With DFT-r2SCAN, we obtain for Ti₄O₃N (Pm3̄m) a bulk modulus of 230 GPa.
With DFT-r2SCAN, we obtain for Sn₃In₄ (R3̄m) a volume of 27.0 Å³/atom.
Calculations on Zn₂HgMgSe₄ (I4̄2m) with strained cells' stresses (r2SCAN+rVV10) yield a longitudinal modulus, as AMSET was given it of 87 GPa.
Calculations on YAlB₂O₆ (R3̄) (temperature: 300, grain: 20) with DFT-r2SCAN yield a lattice thermal conductivity along c at 300 K by the Boltzmann equation in r2SCAN of 9.82 W/(m K).
Calculations on BeNiSi(3 3 1) (F4̄3m) (without spin polarization) with DFT-r2SCAN yield a surface energy of 1.43 J/m2.
With r2SCAN+U, we obtain for orthorhombic WO2 (Pnma) a density of 10.94 g/cm³ and an energy above competing phases of 113 meV/atom. When WO2 (monoclinic, P21/c) is measured, the density is 10.82 g/cm³ (X-ray density).
Calculations on BeSiP₂ (Pmc2₁) with GW (G0W0 from r2SCAN) yield a calculated band gap of 1.80 eV.
With DFT-r2SCAN, we obtain for Ca₆GeO₈ (Fm3̄m) a bulk modulus of 116 GPa.
Calculations on CaGe₂S₂ (P3̄m1) with DFT-PBEsol yield an energy of formation of -0.97 eV/atom.
With phonons alone in r2SCAN, at 300 K, we obtain for Ni₂LiP₂ (I4/mmm) a mean free path of electrons at 300 K in r2SCAN of 6.6 nm.
With r2SCAN+rVV10, we obtain for SnSb (tin antimonide) (P6₃/mmc) a density of 5.68 g/cm³, an energy above competing phases of 46 meV/atom, a cohesive energy of 3.10 eV/atom and a states at Fermi level of 0.10 per eV per atom. In experiments on SnSb (B1, Fm-3m), the density is 6.94 g/cm³.
With DFT-PBEsol, we obtain for Rb3P6N11 (P4132) a net moment of 0.00 μB/atom.